Calculated properties

We ran r²SCAN on Na2TaNbO6 in Pmm2 and found that its volume per atom is 12.4 Å^3/atom.
When 2H-CuAlO2 is calculated with DFT-LDA, the theoretical E_gap is 2.16 eV.
We ran AM05 on NiMoAl10 in P312 (-1.5% biaxial strain in the (0001) plane) and found that its theoretical E_gap is 0.00 eV.
When ZrWSi4 in F222 is calculated with GGA-PBEsol, the density ρ is 7.307 g/cm³, the average nearest-neighbor distance ⟨dNN⟩ is 2.549 Å, the cell length a is 4.808 Å, the cell length b is 8.460 Å, the c lattice constant is 8.658 Å and the ⟨dNN⟩ (Zr site, 14-fold coordination) is 2.876 Å.
We ran GW (G₀W₀@PBE) on Zn3SSeTe in P3m1 and found that its theoretical Eg (direct) is 0.841 eV.
When Sr2ZnTeO6 in C2/m (+1.5% biaxial strain in the (001) plane) is calculated with GGA-PBEsol, the volume per atom is 12.8 Å^3/atom.
When ordered Ge0.25Si0.75O2 in Cmmm (-1.5% biaxial strain in the (001) plane) is calculated with GGA-PBEsol (remark: doubtful), the strain energy per atom is 6.535 meV atom⁻¹.
We ran AM05 on a nanosheet of ordered Cd0.75Zn0.25Br2 (on the lattice of Cd3ZnCl8) (remark: doubtful) and found that its electron effective mass m* is 0.46 m₀.
When Ba2BiNbO6 in Pmm2 is calculated with GGA-PBEsol (remark: doubtful), the electron effective mass m* is 2.92 m₀.
When CaCdSn6S8 in P-42m (on the lattice of CaCdZn6S8) is calculated with rSCAN, the D(E) averaged from about 0.4 eV below to about 0.4 eV above EF is 0.437 states/eV per atom.
When 18H-SiC (+2% biaxial strain in the (11-20) plane, other dimensions held) is calculated with GFN1-xTB (tight binding), the theoretical Eg (direct) is 2.993 eV. Experimentally, unstrained SiC (cubic, F-43m) has a smallest direct gap of 6.0 eV (300 K).
We ran GGA-PBEsol on perovskite BaSnO3 and found that its density ρ is 7.201 g/cm³, its average nearest-neighbor distance ⟨dNN⟩ is 2.232 Å, its cell length a is 4.123 Å and its minimum distance from Sn to any other atom is 2.062 Å. When BaSnO3 (Pm-3m) is measured, the density is 7.24 g/cm³ (cubic, 298 K) and a = 4.117 Å (cubic).
When ScAlO3 in R32 (-1.5% biaxial strain in the (11-20) plane) is calculated with GGA-PBEsol, the strain energy per atom is 5.545 meV atom⁻¹ and the average in-plane stress (tensile positive) is -5.804 GPa.
When Al2NAs in Pmn21 (+2% uniaxial strain along [100]) is calculated with DFT-LDA, the volume per atom is 15.1 Å^3/atom.
When SrSnO3 in P4/mbm (+0.8% biaxial strain in the (001) plane) is calculated with MACE-MPA-0 (machine-learned potential), the strain energy per atom is 1.340 meV atom⁻¹ and the average in-plane stress (tensile positive) is 1.937 GPa.
We ran r²SCAN on MgIr2Al in Fm-3m (on the lattice of MgIr2Si) and found that its D(E) averaged from about 0.2 eV below to about 0.2 eV above EF is 0.241 states/eV per atom and its average Fermi velocity is 10.68 10⁵ m/s.
When a sheet of TaMoSe4 (+3% uniaxial strain in its plane, at right angles to a shortest lattice vector) is calculated with rev-vdW-DF2, the D(E) averaged from about 0.2 eV below to about 0.2 eV above EF is 0.559 states/eV per atom.
We ran GGA-PBEsol on hexagonal Gd2O3 in P-3m1 (-3% uniaxial strain along [1-100]) and found that its highest spin moment of any atom is 6.755 Bohr magnetons, its strain energy per atom is 4.252 meV atom⁻¹ and its longitudinal stress in uniaxial tension (+) or compression (−) is -3.380 GPa.
We ran r2SCAN+rVV10 on Sn4SSe2Te in Pm and found that its hole effective mass mh* harmonically averaged over directions is 0.251 m₀.
When RbMn4VO7 in Cmc21 is calculated with PBE+U, the total magnetic moment per atom is 0.00 μB/atom.
We ran GGA-PBE on FePt2Ni in P4/mmm (-2% uniaxial strain along [001]) and found that its D(E) averaged from about 0.2 eV below to about 0.2 eV above EF is 0.771 states/eV per atom, its average Fermi velocity is 3.759 10⁵ m/s, its spin polarization P close to the Fermi level is -53.82 % and its highest spin moment of any atom is 3.111 Bohr magnetons.
When Ge7C in P3m1 is calculated with GGA-PBEsol, the formation energy is 0.35 eV per atom.
When La2TiFeO6 in P4/mmm is calculated with GGA-PBE, the volume per atom is 12.2 Å^3/atom.
When MgSnO2 in P4mm (at 2 GPa) is calculated with PBE+D3, the volume per atom is 16.3 Å^3/atom.